Computed values

hexagonal HfZr3N4 (P-6m2, no. 187), neutral N vacancy (V_N) (next to 6 Zr), 32-atom cell | DFT (r2SCAN) | mean radial displacement of the defect's first coordination shell (positive outward) 0.039 Å | largest host-atom relaxation distance 0.050 Å
CaFAt, Sb-for-Ca substitution (Sb_Ca) in a sheet, 1 in 8 | DFT-PBEsol | total spin magnetic moment of the cell 1 μ_B | maximum atom-resolved spin moment 0.522 μ_B
orthorhombic TaRuB (Pmma, no. 51), Hf-for-Ta substitution (Hf_Ta) (11-fold site), 1 in 12 | DFT (LDA) (remark: doubtful: the cells may differ in a second way, such as a distortion that only some of them made, so their differences needn't come from the stated change) | density of states within about 0.4 eV of the Fermi energy 0.467 states/eV per atom
rhombohedral Ti2FeCoSb2 (R3m, no. 160), neutral Sb-on-Co antisite defect (Sb_Co), 24-atom cell, from the pure elements | DFT (r2SCAN) | E_f 3.69 eV